First-principles data

Q: What does HSE06 give for the (0001) surface of Rh3Al4 (R-3m) (6.7 Å film)?
A: The WF is 4.25 eV.

Task: estimate the MS-PBEl result for a (110)-oriented surface of tetragonal Ca2Mg3La intermetallic (P4/mmm, #123) (d_slab = 11.0 Å).
Answer: WF 2.90 eV

Q: What does HSE06 give for a (100)-oriented surface of orthorhombic CaYZn4 intermetallic (Immm, #71) (d_slab = 6.6 Å)?
A: The WF is 3.26 eV.

Task: estimate the r²SCAN result for a (110)-oriented surface of cubic CoAgAl2 intermetallic (Fm-3m, #225) (d_slab = 6.4 Å).
Answer: WF 4.70 eV

Task: estimate the vdW-DF3-opt2 result for a (10-10)-oriented surface of hexagonal CaCuSn intermetallic (P-62m, #189) (d_slab = 19.1 Å).
Answer: WF 3.28 eV

Q: What does HSEsol give for a (001)-oriented surface of orthorhombic YScIr intermetallic (Pnma, #62) (d_slab = 17.1 Å)?
A: The WF is 3.01 eV.

Task: estimate the HSE06 result for the (11-20) surface of Hf4C2AsTe (P-6m2) (5.1 Å film).
Answer: WF 3.81 eV

Q: What does rSCAN give for the (001) surface of OsAl2 (I4/mmm) (12.4 Å film)?
A: The WF is 3.17 eV.

Q: What does WC give for a (11-20)-oriented surface of hexagonal Co4PdNi intermetallic (P-6m2, #187) (d_slab = 3.8 Å)?
A: The WF is 4.25 eV.

Task: estimate the HSE06 result for a (10-10)-oriented surface of hexagonal niobium chromium silicide (NbCrSi) (P-62m, #189) (d_slab = 11.4 Å) (remark: doubtful).
Answer: WF 4.06 eV

Task: estimate the r²SCAN result for a (110)-oriented surface of tetragonal Pt2Pd3Cu intermetallic (P4/mmm, #123) (d_slab = 7.8 Å).
Answer: WF 5.20 eV

Q: What does optB88-vdW give for a (001)-oriented surface of orthorhombic GaAl2PAs2 (Immm, #71) (d_slab = 22.7 Å)?
A: The WF is 4.73 eV.

Q: What does r²SCAN give for a (001)-oriented surface of orthorhombic KGa intermetallic (Pnma, #62) (d_slab = 12.7 Å)?
A: The WF is 2.36 eV.

Q: What does LDA give for the (11-20) surface of La2AgSi3 (P-6m2) (4.2 Å film)?
A: The WF is 3.67 eV.

Task: estimate the PBEsol result for a (100)-oriented surface of tetragonal Zr4Ag3 intermetallic (I4/mmm, #139) (d_slab = 8.4 Å).
Answer: WF 3.53 eV

Q: What does PBEsol give for a (100)-oriented slab of CaNi2Ga2 intermetallic (approx. thickness 8 Å, Eu instead of the outermost Ca)?
A: The WF is 3.87 eV.

Task: estimate the PBEsol result for a (100)-oriented slab of Ir2CoZn intermetallic (~9 Å thick) (remark: doubtful).
Answer: WF 5.18 eV

Task: estimate the HSE06 result for a (010)-oriented slab of lead oxide (PbO2) (approx. thickness 15 Å, S instead of the outermost O).
Answer: WF 6.65 eV

Task: estimate the WC result for the (10-10) surface of CoPd (P-3m1) (9.1 Å film).
Answer: WF 4.77 eV

Q: What does PBEsol give for a (110) film of ScAu (about 14 Å thick, with Li for the outermost Sc)?
A: The WF is 3.66 eV.

Task: estimate the HSE06 result for a (010)-oriented slab of IrCo intermetallic (~8 Å slab cut parallel to {0001} of the hexagonal parent structure, with Ru occupying the outermost Co sites) (remark: doubtful).
Answer: WF 5.16 eV

Task: estimate the LDA result for a neutral S vacancy (next to 2 Sn and 1 W) in a sheet of TaW2SnS8 (36-atom cell) (remark: doubtful).
Answer: WF 5.68 eV

Q: What does vdW-DF3-opt2 give for a (110)-oriented slab of ZrRhCuIn intermetallic (approx. thickness 9 Å, Au instead of the outermost Cu)?
A: The WF is 4.35 eV.

Q: What does r²SCAN+rVV10 give for a (110)-oriented surface of monoclinic Cr3Pd7 intermetallic (C2/m, #12) (d_slab = 14.9 Å) (remark: not the ground state)?
A: The WF is 4.70 eV.